Simulation summary

r2SCAN+DMFT at 600 K with no U on the anions and a fixed double counting predicts that FGaT (P6₃/mmc) (double counting: fixed, bands: r2scan, kelvin: 600, wavelength: 5000) has a calculated paramagnetic-state gap in the dynamical mean-field theory calculation of optical properties of 0.0 eV, a R(5000 nm) from DMFT of 74 %, an α_DMFT(λ = 5000 nm) of 18.4 per μm, a DMFT optical spectral weight below 0.5 eV relative to band theory of 70 %, a share of incident solar energy absorbed by a flat surface in DMFT of 53 % and a T_vis of a 10 nm metal film from DMFT of 38 %.